| formula | space group | case | method | result | lab value |
|---|---|---|---|---|---|
| chalcopyrite CdGeAs₂ | I-42d, tetragonal | - | r²SCAN+rVV10 | A({001})/A_total from the Wulff construction 0.0 % | - |
| Al₄Ru₃Li | Im-3m, cubic | (110) face | DFT-r2SCAN | E_surf 1.98 J/m² | - |
| Ni₇PbGe₁₂O₃₂ | Cm, monoclinic | - | r²SCAN+U | atomic volume 10.6 Å³ per atom | - |
| Al₄InSb₅ | Imm2, orthorhombic | - | r²SCAN+rVV10 | G-modulus 30 GPa; Young's modulus E 76 GPa | - |
| L12 Ni₃Ge | - | - | DFT-r2SCAN | theoretical band-gap energy 0.00 eV | - |
| Nd3Ru2Ga3 | Cmcm | - | DFT-r2SCAN | crystal density 8.15 g/cc; E_hull (compound itself excluded from the hull) -1 meV per atom; DOS at the Fermi level 0.39 per eV per atom | - |
| AlPdBa₂ | R3m, rhombohedral | - | optB86b-vdW | total magnetic moment per atom 0.00 Bohr magnetons per atom | - |
| KHgNO₃Cl₂ | P6₃/mmc, hexagonal | - | r²SCAN+rVV10 | vertical energy gap from the conduction band edge to the next band up 0.00 eV; smallest separation ΔE_min to the next band for near-edge hole states 0.00 eV; effective hole mass m_h* along the direction of smallest mass 26.85 m₀; energy separation between the VBM and the opposite-spin valence band edge 0.00 eV; VB1–VB2 splitting at the VBM 0.04 eV | - |
| YB4 | P4/mbm | - | DFT-r2SCAN | formation energy per atom -0.66 eV atom⁻¹ | formation enthalpy -261.7 kJ/mol (UB4 type, 298 K, reaction calorimetry with Pt) |
| AlSbI6 | C2/m | (130) surface | r²SCAN+rVV10 | E_surf 0.13 J/m² | - |
| Au₄Ca₅ | P2₁/c, monoclinic | (100) face | DFT-r2SCAN | E_surf 0.64 J/m² | - |
| NbGe | P213 | - | DFT-r2SCAN | crystal density 8.11 g/cc; E_hull (compound itself excluded from the hull) 69 meV per atom; cohesive energy 5.53 eV atom⁻¹; DOS at the Fermi level 0.38 per eV per atom | - |
| Ni₆LiSi₄ | P-6m2, hexagonal | (10-10) face, non-spin-polarized | DFT-r2SCAN | E_surf 1.62 J/m² | - |
| Ga₃RuBa | Cmcm, orthorhombic | - | DFT-r2SCAN | atomic volume 21.6 Å³ per atom | - |
| ScRhTe | F-43m | - | DFT-HSE06 | theoretical band-gap energy 1.00 eV | - |
| V₃Rb₅O₁₀ | P4₁2₁2, tetragonal | - | r²SCAN+U | atomic volume 19.2 Å³ per atom | - |